Simulation summary

monoclinic Ge₂STe (Cm), (010) surface plane, 11.9 Å thick film | DFT-PBEsol | conduction band minimum below the vacuum level: 4.1 eV
trigonal In₃PAsSb (P3m1), (112̄0) surface plane, 4.4 Å thick film | DFT-PBEsol | conduction band minimum below the vacuum level: 3.7 eV
antifluorite Mg₂Sn (Fm3̄m), (111) surface plane, 11.8 Å thick film | DFT-PBEsol | conduction band minimum below the vacuum level: 3.3 eV
Ga2BAs3 (P3m1), (11-20) surface, 5.8 Å film | DFT-PBE | conduction band minimum below the vacuum level: 4.9 eV
orthorhombic MgCoO₂ (Pmn2₁), (100) surface plane, 4.9 Å thick film | PBE+U (remark: not the ground state) | conduction band minimum below the vacuum level: 3.2 eV
CO₂, (0001)-oriented film, t ≈ 8 Å, outermost O atoms replaced with Se | DFT-PBEsol (remark: doubtful) | conduction band minimum below the vacuum level: 3.6 eV
tetragonal Sc₃InAlN₅ (I4mm), (110) surface plane, 8.8 Å thick film | DFT (LDA) | conduction band minimum below the vacuum level: 3.2 eV
tetragonal Pb₂SSe (P4/mmm), (110) surface plane, 12.0 Å thick film | DFT-PBE | conduction band minimum below the vacuum level: 3.4 eV
trigonal LaYO₃ (P3m1), (112̄0) surface plane, 7.6 Å thick film | DFT-PBEsol | conduction band minimum below the vacuum level: 1.3 eV
GaAlO3 (Pmn21), (100) surface, 9.2 Å film | DFT-PBEsol (remark: doubtful: the cells may differ in a second way, such as a distortion that only some of them made, so their differences needn't come from the stated change) | conduction band minimum below the vacuum level: 4.3 eV
wurtzite SiC, (112̄0) surface plane, hydrogen-terminated film, 4.6 Å thick | PBE0@PBE | conduction band minimum below the vacuum level: 1.1 eV
α-YbH₂, (100) surface plane, 11.3 Å thick film | r2SCAN+rVV10 (remark: 4f levels left out) | conduction band minimum below the vacuum level: 2.3 eV
HfSiO4 (P-421m), (100) surface, 6.7 Å film | WC | conduction band minimum below the vacuum level: 4.2 eV
B3 AlP, (110) surface plane, 9.6 Å thick film | DFT (LDA) | conduction band minimum below the vacuum level: 4.9 eV
Hf₃S₅Te, 2D slab | RPBE (remark: doubtful) | conduction band minimum below the vacuum level: 4.8 eV
TeSe5 (C2), (100) surface, 15.8 Å film | DFT-PBEsol | conduction band minimum below the vacuum level: 5.1 eV
trigonal CdMgS₂ (P3m1), (112̄0) surface plane, 4.1 Å thick film | HSE06@PBE | conduction band minimum below the vacuum level: 3.3 eV
theta-Al₂O₃, (100) surface plane, 17.4 Å thick film | DFT-PBEsol | conduction band minimum below the vacuum level: 2.8 eV [lab value: Al2O3 (phase not stated): electron affinity = 1.92 eV]
cubic Cs₂CaZnBr₆ (Fm3̄m), (110) surface plane, 15.7 Å thick film | DFT-PBE | conduction band minimum below the vacuum level: 3.7 eV
trigonal InAl₂As₃ (P3m1), (112̄0) surface plane, 6.2 Å thick film | DFT-r2SCAN | conduction band minimum below the vacuum level: 4.8 eV
orthorhombic InGaP₂ (Pmn2₁), (100) surface plane, 6.0 Å thick film | DFT-PBEsol | conduction band minimum below the vacuum level: 4.8 eV
orthorhombic Ge₃Si (Imm2), (010) surface plane, hydrogen-terminated film, 13.1 Å thick | DFT-PBEsol | conduction band minimum below the vacuum level: 3.9 eV
monoclinic MgZn₃S₃Se (Cm), (010) surface plane, 5.8 Å thick film | TPSS | conduction band minimum below the vacuum level: 3.1 eV
orthorhombic WMoO₆ (Pmn2₁), 2D slab, 3L | r2SCAN+rVV10 (remark: doubtful) | conduction band minimum below the vacuum level: 6.8 eV